Calculated properties

Compound & Space group & Case & Functional & Remark & Result \\
\hline
MgO (magnesium monoxide) & Fm$\bar{3}$m & Va$_{\mathrm{O}}$-B$_{\mathrm{Mg}}$ complex, charge 0, spin 1/2, about Cs symmetry, nucleus: Mg with 5 O at 2.05 to 2.13 Å and 1 B at 2.48 Å, 2.48 Å from the atom with the most spin, mean of 2 alike & PBEsol on HSE06 geometries & the isotropic part lacks core polarization & ²⁵Mg isotropic hyperfine coupling constant -8.51 MHz; anisotropic ²⁵Mg hyperfine coupling constant b (A∥ = a + 2b) -0.82 MHz \\
indium zinc oxide (amorphous, 2 In per 1 Zn) & - & O atom (bonded to 1 In and 2 Zn at 1.94 to 2.08 Å), melt-quench model no. 7, without defects & r2SCAN & such values missed their lab check; a learned potential made the glass & ¹⁷O quadrupolar coupling constant C_Q 6.28 MHz; quadrupole asymmetry parameter η 0.03 \\
O-covered Ta(110) at a coverage of 26.1 O atoms/nm², starting from the clean surface & - & reaction H2O(g) → O(surface) + H2(g), 0.92 nm² supercell & rev-vdW-DF2//r2SCAN+rVV10 & r2SCAN+rVV10 missed its lab check; a rebuilt layer, which a real surface needn't reach & mean differential reaction energy over the range from zero to this coverage -1.97 eV \\
an N vacancy with added 2 H near the interface of Si3N4 on the polar faces of GaN & - & 1.5 Å into the amorphous Si3N4 from interface 1, the Ga face, (0001), of GaN against Si3N4 & r2SCAN & one site in one model; this method missed its lab check & Ga-H bond distance, charge state +1 1.607 angstrom; gallium–hydrogen harmonic stretching wavenumber, charge state +1 1748 1/cm; anharmonic ν(Ga-H), q = +1 1753 1/cm; Ga-D stretch frequency in the harmonic approximation, charge state +1 1245 1/cm; anharmonic Ga-D stretching frequency, charge state +1 1246 1/cm \\